First-principles data

Sc3Pt2Sn3 [#193] by DFT-r2SCAN → density 9.01 g/cm^3, E_coh 4.75 eV/atom, electronic density of states at the Fermi level N(EF) 0.617 per eV per atom
Y2AlCrO6 [#14] by r2SCAN+U → density 5.53 g/cm^3, energy above the convex hull of competing phases 3 meV atom⁻¹
gamma-phosphorus(V) nitride by DFT-r2SCAN → density 3.61 g/cm^3, energy above the convex hull of competing phases 88 meV atom⁻¹, E_coh 4.60 eV/atom; vs observed: density 3.65 g/cm³ (γ)
RbK2Mn2F7 [#139] by r2SCAN+U → density 3.52 g/cm^3, energy above the convex hull of competing phases 0 meV atom⁻¹